DFT results

Task: estimate the r²SCAN result for orthorhombic Sr$_2$VN$_3$ [Cmcm].
Answer: C11 156 GPa, C12 79.6 GPa, C13 54.1 GPa, C22 153 GPa, C23 49.6 GPa and C33 180 GPa

Task: estimate the r²SCAN result for cubic TlPt$_3$O$_4$ [Fm-3m].
Answer: C11 229 GPa, C12 155 GPa and C44 56.4 GPa

Task: estimate the r²SCAN result for tetragonal Ta$_2$MoPd [P4/mmm].
Answer: C11 346 GPa, C12 182 GPa, C13 168 GPa, C33 312 GPa, C44 74.6 GPa and C66 64.5 GPa

Q: What does r²SCAN give for δ-SrSiO$_3$?
A: The C11 is 130 GPa, the C12 is 42.6 GPa, the C13 is 42.4 GPa, the C22 is 148 GPa, the C23 is 36.8 GPa and the C33 is 160 GPa.